First-principles data

1. Sc2O, slab model of the (101) surface, t ≈ 12 Å, outermost Sc atoms replaced with Lu: HISS+SOC calculated energy band gap 0.00 eV
2. (110) CsCl-type ThSe surface, slab thickness = 10.2 Å: TASK calculated energy band gap 0.00 eV [experimental value: bulk ThSe (Fm-3m): band gap 0 eV (a metal, no gap)]
3. La2InGa (P4/mmm), Sn substituting for Ga, 1 in 8: r²SCAN ΔE_sub -0.24 eV
4. Sc3BC3 (P4/mmm, No. 123), neutral missing B atom (VB), cell size N_atoms = 28: HSE03 density of states within about 0.4 eV of the Fermi energy 0.248 states/eV per atom
5. (11-20) SrGaSiH surface (P3m1, No. 156), slab thickness = 8.3 Å: r²SCAN ionisation energy 4.02 eV
6. Ti4Nb3 (P2_1/m, No. 11): vdW-DF3-opt1 density of states within about 0.4 eV of the Fermi energy 1.558 states/eV per atom
7. tetragonal AgGaS2, substitutional Na impurity at the Ga site (NaGa), 1/10 substitution: HSE06 (remark: doubtful: it includes the strain energy of another functional's geometry) ΔE_sub 3.09 eV
8. SnPtO4 (P2/m, No. 10), substitutional vanadium impurity at the Sn site, 1/4 substitution: r²SCAN M_tot per cell 1 μB, largest atomic spin magnetic moment 0.904 μB